| formula | symmetry | case | functional | calculated energy separation between the highest filled and lowest empty states [eV] |
|---|---|---|---|---|
| Si7Ge4Sn3 | Cm | neutral Sn vacancy (next to 3 Si and 1 Sn), 42-atom cell | DFT-HSE06 | 0.000 |